DFT results

With PBEsol ΔSCF on HSE06 geometries, we obtain for a Si atom (bonded to 3 N at 1.64 to 1.85 Å and 1 O at 1.66 Å; 0.0 Å from the defect's centre; 3.6 Å into the amorphous Si2N2O from the interface) at a Si dangling bond (backed by two N and one O) (charge +1; 3.6 Å into the amorphous Si2N2O from the interface) in a stack of Si2N2O layer on the (001) surface of silicon (remark: atoms' shifts narrowly missed their lab check; one small model of the interface; the frozen core made Si's shifts 12% too large in test molecules; includes this model's interface dipole) a Si 2p core-level shift relative to the mean binding energy inside defect-free Si of 3.64 eV, an initial-state Si 2p CLS vs. the mean line of the defect-free Si interior of 2.16 eV and a core-hole relaxation contribution to the Si 2p photoelectron binding-energy shift, with zero at the mean line inside the defect-free silicon of 1.48 eV.

With r2SCAN, we obtain for aluminum-site gold in α-Al2O3 (net spin moment: 2 μB for charge 0, 1 μB for charge -1) (remark: such energies were too low in their lab check) a photon energy of vertical emission on electron capture at charge 0, if radiative of 2.72 eV, a Franck-Condon photoionization energy for electron release from charge -1 of 5.35 eV, a photon energy of vertical emission on hole capture at charge -1, if radiative of 1.80 eV and a vertical photoionisation energy for hole release from charge state 0 of 4.43 eV.

Calculations on the ligand transfer F* + CF3COOH → CF3COO* + HF, which hands CF3COO to a top Li atom (originally bonded to 5 F) on (100) LiF (1.18 nm² supercell) with HSE06-D3(BJ)//r2SCAN+rVV10 (remark: not checked against measurements) yield a reactant adsorption energy before reaction (negative means binding) of -0.74 eV.

With harmonic transition-state theory on r2SCAN+rVV10//rev-vdW-DF2, we obtain for the reaction cyclo[CH2CH2CH2CH2CH2]* → cyclo[CH2CH2CH2CH2CH]* + H* on Al-terminated D023-ZrAl3(110) (remark: the same calculation in rev-vdW-DF2 missed its lab check on barriers) a log10 of the forward rate coefficient in s⁻¹ at 200 °C of -0.4, a log10 of the forward rate coefficient in s⁻¹ at 300 °C of 1.8, a log10 of the forward rate coefficient in s⁻¹ at 400 °C of 3.3, a log10 of the backward rate constant in site⁻¹ s⁻¹ at 300 °C and unit coverages of 3.4 and a log₁₀ of the surface reaction probability per collision from the gas phase at 300 °C of -10.7.